Compound & Space group & Case & Theory & Remark & Result \\
\hline
Ag & - & (111) film, about 12 Å thick & PW91 & - & density of states within about 0.2 eV of the Fermi level 0.278 states/eV per atom \\
Sr2CuO2Br2 & I4/mmm & (100) surface, 6.0 Å film & DFT-LDA & doubtful & density of states within about 0.2 eV of the Fermi level 0.339 states/eV per atom \\
MgGaN & P4/nmm & (100) surface, 7.9 Å film & DFT (PBE) & - & density of states within about 0.2 eV of the Fermi level 0.185 states/eV per atom \\
Fe2CoNi(110) slab & P4/mmm & 8.1 Å slab & DFT (PBEsol) & - & density of states within about 0.2 eV of the Fermi level 0.769 states/eV per atom; spin polarisation near the Fermi level -64.47 %; largest spin moment on one atom 2.891 μB \\
WMo2 & Fmmm & (001) surface, 20.0 Å film & DFT (PBEsol) & - & density of states within about 0.2 eV of the Fermi level 0.716 states/eV per atom \\
PdNiSi2 & Pmn21 & - & DFT (PBEsol) & - & density of states within about 0.2 eV of the Fermi level 0.248 states/eV per atom; shear modulus (Hill average) 72.79 GPa; Young's modulus (Hill average) 191.9 GPa \\
ordered Ta0.5Nb0.5C & P4/mmm & - & DFT (PBEsol) & - & density of states within about 0.2 eV of the Fermi level 0.335 states/eV per atom; mean Fermi velocity 8.669 10⁵ m/s; shear modulus (Hill average) 242.8 GPa; Young's modulus (Hill average) 586.2 GPa; elastic constant C11 637.9 GPa; elastic constant C12 249.0 GPa \\
LiAg2Cd(110) slab & P4/mmm & 4.5 Å slab & DFT (PBEsol) & - & density of states within about 0.2 eV of the Fermi level 0.459 states/eV per atom \\